DFT results

## 3R-InSe
M05 results
computed band gap: 2.01 eV
lab value: band gap = 1.32 eV (rhombohedral, indirect)

## hexagonal PbAt₂ (P6₃mc)
r2SCAN+rVV10 results
lowest optical phonon at the zone centre (negative if imaginary): 13.63 cm⁻¹

## LiZrRhSi (F-43m)
LDA results
remark: doubtful
hole mass (harmonic mean over directions): 0.951 m_e

## PtPd3 (Pmm2)
HSE06 results
remark: doubtful
energy of formation: 0.00 eV per atom

## tetragonal Ti₄NbC₄ (I4/m)
HSE06 results
density of states within about 0.2 eV of the Fermi level: 0.316 states/eV per atom

## monoclinic Bi₂Te₂O₇ (C2/m)
LAK results
computed smallest direct gap: 3.600 eV

## cubic Si₄C₃Ge (P-43m), biaxial ε_∥ = -3%, (001) plane
HSE06 results
remark: doubtful: the k-mesh, or the interpolation on it, may be too coarse
density of states within about 0.2 eV of the Fermi level: 0.083 states/eV per atom

## Nb6PdAu (Pm-3)
r2SCAN results
density: 10.21 g/cm³
mean distance to the nearest neighbour: 2.650 Å
lattice constant a: 5.193 Å
mean distance from Au to its 12 nearest neighbours: 2.910 Å
mean distance from Pd to its 12 nearest neighbours: 2.896 Å

## PdNi2Al (P4/mmm)
PBEsol results
density of states within about 0.2 eV of the Fermi level: 0.887 states/eV per atom
mean Fermi velocity: 2.607 10⁵ m/s
spin polarisation near the Fermi level: -38.89 %
largest spin moment on one atom: 0.306 μB

## hexagonal RbZnSb (P-6m2)
PET-MAD-S 1.6 (machine-learned potential) results
shear modulus (Hill average): 19.30 GPa
Young's modulus (Hill average): 46.75 GPa
elastic constant C11: 78.61 GPa
elastic constant C12: 20.28 GPa
elastic constant C13: 7.50 GPa
elastic constant C33: 36.39 GPa

## trigonal NaLiGeF₆ (P312)
r2SCAN results
volume: 11.8 Å³ per atom

## tetragonal Zn₄O₃S (I-42m)
CHGNet 0.3.0 (machine-learned potential) results
volume: 14.2 Å³ per atom